When AsSb3SeTe5 in Cm, monoclinic is calculated with PBE+D3(BJ), the ΔE_f is -0.05 eV atom⁻¹. When Cd2Mg2S3Se in P3m1 is calculated with MACE-MPA-0 (machine-learned potential), the ΔE_f is -0.99 eV atom⁻¹. When VNbC2 in Fd-3m, cubic is calculated with r2SCAN (remark: doubtful: it includes the strain energy of another functional's geometry), the ΔE_f is -0.59 eV atom⁻¹. We ran PBEsol on RuRhAl2 in P4/mmm, tetragonal and found that its ΔE_f is -0.90 eV atom⁻¹. When GeBiSbS4 in I-4m2, tetragonal is calculated with SevenNet-0 (machine-learned potential), the ΔE_f is -0.17 eV atom⁻¹. When Pt3NiGe2Si2 in Pm is calculated with PBEsol, the ΔE_f is -0.58 eV atom⁻¹. When Ti3Co3GeSi2 in P-62m, hexagonal is calculated with PET-OMat-S (machine-learned potential), the ΔE_f is -0.71 eV atom⁻¹. When In5GaPAs5 in P3m1, trigonal is calculated with MACE-MPA-0 (machine-learned potential), the ΔE_f is -0.24 eV atom⁻¹.